## FeF3·9H2O (space group R3)
r2SCAN+U+rVV10 results
calculated band gap Eg: 3.51 eV

## Hf2ZrIr3 (space group Cmmm), 193Ir nuclear gamma resonance (NGR) spectrum
r2SCAN results
average Mössbauer isomer shift (IS) referenced to iridium metal: 1.35 mm/s

## TaNi6Cu (space group P-6m2)
r2SCAN results
nearest-neighbour spacing d(Ni–Ni): 2.45 Å
distance between the nearest nickel and copper atoms: 2.50 Å
distance between the nearest tantalum and nickel atoms: 2.54 Å

## Mg2AlVO6 (space group R3)
r2SCAN results
me* in the ab plane: 4.8 m_0
me*[001]: 31 m_0

## Ba6Sb3O (space group Cmc21), 121Sb Mössbauer spectrum
r2SCAN+rVV10 results
mean isomer shift δ with respect to InSb: 1.05 mm/s

## MgRuGa5 (space group P4/mmm)
r2SCAN results
Ru NQCC (absolute value): 58.1 MHz
Ru NQR frequency ν_NQR (highest line): 17.4 MHz

## FeCoRh6 (space group P4/mmm)
r2SCAN results
average net Bader charge per Fe atom: 0.79 e
average net Bader charge per Co atom: 0.52 e
average net Bader charge per Rh atom: -0.22 e

## Mg4Au2In (space group R-3m)
r2SCAN results
worst-axis ρ0λ: 15.1 ×10⁻¹⁶ Ω m²

## K2As3 (space group Fmmm)
r2SCAN+rVV10 shifted to the HSE06 gap results
static refractive index n(0): 2.94
ε_inf: 8.63
n(589 nm): 1.48
long-wavelength birefringence: 1.196
birefringence at 589 nm: 1.046
energy at which direct absorption first reaches 1 per micrometre: 0.88 eV

## Ti3CP (space group Cmcm)
r2SCAN results
EFG Vzz (C): -0.49 ×10²¹ V/m²
EFG asymmetry parameter η at the C site: 0.57
EFG Vzz (P): -2.03 ×10²¹ V/m²
EFG asymmetry parameter η at the P site: 0.04

## Sc2Cu2Ga3 (space group Cmcm)
r2SCAN results
λ_dip (reflectance): 400 nm
reflectance at the dip minimum: 38 %

## Rb2PaU2Se6 (space group C2/m)
r2SCAN+rVV10 results
ΔE_hull: 17 meV/atom
cohesive energy (E_coh): 4.96 eV/atom
mass per unit volume: 5.97 g/cm^3
formation energy with SOC: -1.604 eV/atom